First-principles data

ordered Mg0.75Zn0.25Ga (space group P-1, triclinic)
functional: HSE12s
N(E) within ~0.4 eV of EF: 0.308 states/eV per atom

HfZr2Ag (space group P4/mmm), (110) surface, 8.9 Å film
functional: DFT-HSE06
WF: 3.87 eV

TaRu3Co2Al4 (space group Amm2, orthorhombic), neutral Ru vacancy defect (next to 4 Al, 2 Co, 4 Ru and 4 Ta), 40-atom simulation cell
functional: DFT-PBEsol
average outward breathing displacement of the defect's nearest neighbours: -0.033 Å
largest displacement of a host atom: 0.092 Å

Pt2Ag3 (space group R-3m, rhombohedral), Zn-on-Ag substitution (next to 6 Ag and 6 Pt), 1/21 substitution
functional: DFT-PBEsol
N(E) within ~0.4 eV of EF: 0.386 states/eV per atom

AuCu I, Ti-on-Cu substitution, 1/16 substitution
functional: DFT (LDA)
remark: doubtful: it includes the strain energy of another functional's geometry
ΔE_sub: -1.07 eV

MgYScAl (110) surface (space group F-43m, cubic), 5.0 Å thin film
functional: DFT (LDA)
WF: 3.08 eV

Mg2VO3 (space group Immm, orthorhombic), neutral Mg vacancy defect, 48-atom supercell, elemental reference states
functional: DFT-HSE06
remark: doubtful: it includes the strain energy of another functional's geometry
E_f: 3.42 eV

Ca3PbGe2O8 (space group C2, monoclinic)
functional: DFT-r2SCAN
calculated band-gap energy: 3.49 eV

WIr5Al4 (110) surface (space group P4/mmm, tetragonal), 4.1 Å thin film
functional: r2SCAN+D3(BJ)-ATM
N(E) within ~0.2 eV of EF: 0.761 states/eV per atom

Au7CuAl2 (space group I4/mmm, tetragonal), neutral Cu-on-Au antisite (11-fold site), 30-atom supercell, elemental reference states
functional: vdW-DF-cx
remark: doubtful: it includes the strain energy of another functional's geometry
E_f: 0.40 eV

KIO2F2 (space group Pca21, orthorhombic), Ge-on-I substitution, 1/4 substitution
functional: r2SCAN+D3(BJ)-ATM
calculated widest gap in the density of states around EF: 3.430 eV
calculated occupied-unoccupied gap: 0.824 eV

Ti2VO6 (space group Pnnm), (100) surface, 7.0 Å film
functional: DFT-PBEsol
WF: 5.06 eV

CsNaHgTe2 (space group C2/m, monoclinic), S-on-Te substitution, 1/12 substitution
functional: r2SCAN+D4
calculated widest gap in the density of states around EF: 2.043 eV
calculated occupied-unoccupied gap: 2.043 eV

Pd3PtGe2 (001) surface (space group C2/c, monoclinic), 5.7 Å thin film
functional: DFT-r2SCAN
WF: 4.76 eV

RhNi3, film, in (100) orientation,, ~8 Å thick ({0001} of the parent hexagonal lattice)
functional: DFT-PBEsol
unit-cell parameter a: 4.384 Å
b lattice parameter: 5.045 Å
average distance from each atom to its closest neighbor: 2.479 Å
vertical height h between the lowest and highest atoms: 6.103 Å

Ba2TiMnSe6 (space group P-3m1, trigonal)
functional: DFT-PBEsol
remark: not the ground state
V/N: 24.2 Å^3/atom